a-In-Zn-O (cation ratio In:Zn = 1:3), O atom (neighbours Zn at 1.91 Å (which has 3 O), Zn at 1.98 Å (4 O), Zn at 2.10 Å (4 O), In at 2.36 Å (5 O); 2.61 Å from the defect) at an O vacancy (charge 0; the missing O was bonded to 2 In and 2 Zn; nearest metals Zn at 1.8 Å, In at 2.2 Å, In at 2.2 Å, Zn at 2.4 Å and Zn at 3.1 Å) by LAK on r2SCAN geometries (remark: such values missed their lab check; a learned potential made the glass; it may ionize in a larger cell) -> C_Q (e²qQ/h) of ¹⁷O -2.04 MHz, η (EFG) 0.45
polar orthorhombic HfO₂ (S.G. 29, Pca21), 3.12% O site vacancies, uncompensated, (001) film at +2% biaxial strain, Hf32O62 cell, uniform polarization reversal with the polar and spacer layers swapping roles by r2SCAN+rVV10 (remark: not checked against measurements) -> relative energy of the reversed state (initial state = 0, dopants not redistributed) 18.3 meV per formula unit, half of the polarisation reversal 2P_s along the c-axis 47.6 μC/cm2
alpha-quartz silicon(IV) oxide, (Al_Si–N_O) defect complex, in its lowest form at each charge by DD-r2SCAN (remark: the supercell may bias an open shell's anisotropy; not checked against measurements) -> biaxial strain coefficient of the formation energy, (001) plane, tensile strain positive, charge state q = 0 -66 meV/%, dE_f/dε for uniaxial stress ∥ [100] (ε > 0 in tension, q = 0, min. over orientations) -54 meV/%, strain sensitivity of the defect formation energy under [100] uniaxial tensile stress, signed maximum over orientations (q = 0) 4 meV/%
Mg/Mg(0001), single adatom at an A-type step by r2SCAN+rVV10 (remark: this method missed its lab check on metal adatoms) -> adatom adsorption energy at the lower step edge, referenced to the isolated atom (negative if bound) -1.597 eV
interstitial B at the Si-terminated CoSi₂(111) ∥ N-terminated WC-prototype TaN(0001) coincidence interface, one solute atom per 0.86 nm², matched at 7:12 surface cells, rotated by 10.9°, TaN strained by -2.2% and -2.2% by RPBE (remark: the same calculation in r2SCAN missed its lab check; an idealized interface, with no sites tried inside the TaN; it's nearly two separate defects in one place; a lower structure may exist; the clean interface may be only metastable; on the faces it's nearly two separate defects; the conductor would break within itself first; the fracture surfaces are metastable) -> Δ(2γ_int) per solute atom in the Rice-Wang model, solute on the CoSi₂ fracture surface (negative = embrittling) 0.89 eV
amorphous In-Ga-Zn-O (In:Ga:Zn = 2:3:1), In atom (bonded to 5 O; to 6 O without the defect; 2.50 Å from the defect) at an O vacancy holding one H (charge +1; as H on metal; the missing O was bonded to 2 In and 2 Ga; nearest metals In at 2.1 Å, Ga at 2.2 Å, Ga at 2.4 Å, In at 2.5 Å and Zn at 2.9 Å) by DFT (r2SCAN) (remark: not checked against measurements; a learned potential made the glass; without the cell's charged background, about 0.2 eV higher per unit of positive charge; with the core hole its sign may differ) -> initial-state In 1s core-level shift (CLS) from the mean In binding energy in the defect-free film 0.00 eV, initial-state In 1s core-level binding energy shift relative to the same atom in the defect-free structure 0.01 eV
amorphous In-Ga-Zn-O (In:Ga:Zn = 5:1:3), In atom (bonded to 5 O; 3.77 Å from the defect) at an O vacancy holding one H (charge -1; as H on metal; the missing O was bonded to 1 In, 1 Ga and 1 Zn; nearest metals Zn at 1.5 Å, In at 2.1 Å, Ga at 2.5 Å, Zn at 3.3 Å and Zn at 3.4 Å) by DFT (r2SCAN) (remark: not checked against measurements; a learned potential made the glass; it may ionize in a larger cell; metals trap two of the electrons, and in HSE06 such forms are almost never as stable as charge +1; without the cell's charged background, about 0.2 eV higher per unit of positive charge; with the core hole its sign may differ) -> initial-state In 1s core-level shift (CLS) from the mean In binding energy in the defect-free film 0.09 eV, initial-state In 1s core-level binding energy shift relative to the same atom in the defect-free structure 0.04 eV
Si₀.₇₅Ge₀.₂₅(110)/SiO₂ interface with Si₀.₇₅Ge₀.₂₅ pseudomorphically strained to Si, Si dangling bond (backed by three Si, a centre of the Pb family) near the interface, 0.7 Å into the Si0.75Ge0.25 from interface 2, total charge 0, reaction: Si-H + HF → Si-F + H2 by HISS (remark: one path at one site in one model; an end point may not be fully relaxed; the products have a lower arrangement; not checked against measurements) -> reverse barrier 1.37 eV
W(100) + 5.0 F/nm² (adsorbed on the bare surface), removal of one surface atom as WF(g), 0.80 nm² cell by RPBE//r2SCAN+rVV10 (remark: not checked against measurements; an upper bound; r2SCAN+rVV10's magnetism here may be an artefact) -> ΔE_removal at the most favorable site found, with any ligands drawn from the surface 7.44 eV
elemental silicon-I, (Te_Si–V_Si) defect complex, charge 0, spin 1, about C3v symmetry, nucleus: Si with 4 Si at 2.36 to 2.37 Å, 3.97 Å from the atom with the most spin, mean of 6 alike by r2SCAN on HSE06 geometries (remark: the ground state is unsure; the isotropic part lacks core polarization) -> A_iso(²⁹Si) -12.6 MHz, ²⁹Si dipolar hyperfine coupling T (A∥ = a_iso + 2T) -2.11 MHz
In–O bond-breaking reaction of the In₂O₃ model cluster In(OH)₂(H₂O)-OIn(OH)₂(H₂O) with HO₂⁻ (O–O bond retained) in water, 3 further explicit waters, etchant at 1 mol/L, a path on which the metal first binds the new group by ωB97M-V/C-PCM//B3LYP-D4 (remark: this method missed its lab check; in ωB97M-V/SMD it lies below a neighboring minimum, so is no barrier from that side; includes the metal's uptake of water; the metal may hold too few waters; forms with a further bridge, which can be much lower, were left out) -> ΔG‡(TS2, H transfer) measured from the separated reactants at 25 °C -108.6 kJ mol⁻¹
the aqueous half-reaction [Ru(NH3)6(H2O)]⁴⁺ + e⁻ ⇌ [Ru(NH3)6]³⁺ + H2O by LC-ωPBE-D3(BJ)/SMD//B3LYP-D4 with no outer waters and a literature proton hydration energy (remark: the same calculation in ωB97M-V/SMD missed its lab check; the method's mean absolute error on like measurements is 0.44 V) -> E⁰ vs. standard hydrogen electrode 2.77 V
antipolar orthorhombic (Pbca) ZrO2 with Sc on 12.5% of the cation sites and W on 6.25% of the cation sites, stress-free, one quasi-random Zr26Sc4W2O64 cell by r2SCAN+rVV10 -> average volume per cation 33.26 Å³
diamond (carbon), Pt_C defect, net spin 2 μB at charge 0 and 3 μB at charge -1, in a metastable form at charge 0 by HISS (remark: this method missed its lab check) -> E(-1/0) - E_VBM 4.06 eV, E_CBM - E(-1/0) 1.95 eV
reaction Si₂H₆* → SiH₃SiH₂* + H* on Si-terminated CoSi₂(111) precovered with 1.8 PF₃ per nm², 1.12 nm² cell by optB88-vdW//rev-vdW-DF2 (remark: the same calculation in rev-vdW-DF2 missed its lab check on clean surfaces' barriers; an adsorbed state may be short-lived; the barrier may be far too high, as the top wasn't joined to the reactant; no saddle, as the path falls straight to the products) -> ΔE from the separately adsorbed products to the top of the proposed path 1.06 eV
HfZrO4 [Pc], Pt on Hf's site, polar orthorhombic phase, Hf and Zr in alternate (001) planes, charge -1, spin 1/2, about C1 symmetry, nucleus: O with 2 Zr at 1.99 to 2.09 Å and 1 Pt at 2.20 Å, 2.2 Å from the atom with the most spin by DD-PBE0 on HSE06 geometries -> ¹⁷O hyperfine coupling (A_xx + A_yy + A_zz)/3 -93.7 MHz, ¹⁷O anisotropic HFCC A_aniso (A∥ = A_iso + 2A_aniso) -32.4 MHz, quadrupolar coupling constant χ of oxygen-17 -4.13 MHz, integrated spin magnetization in the atom's Voronoi volume 0.197 electrons